Computed values

α-cristobalite SiO2(101) surface with 4.9 single silanol groups/nm², reaction O-Si(SiCl3)Cl2* + NH3 → O-SiCl2(NH2)* + SiHCl3 (co-reactant's ligand exchange; following O-H* + Si2Cl6 → O-Si(SiCl3)Cl2* + HCl; the grafted Si is bonded to one O of the surface; SiCl3 = trichlorosilyl), 1.63 nm² cell
functional: transition-state theory on HSE06-D3(BJ)//r2SCAN+rVV10 with a CCSD(T) cluster correction
remark: r2SCAN+rVV10 missed its lab check on barriers
log10 surface reaction rate constant (s⁻¹, from the adsorbed state, 300 °C): 2.7
log10 surface reaction rate constant (s⁻¹, from the adsorbed state, 400 °C): 4.2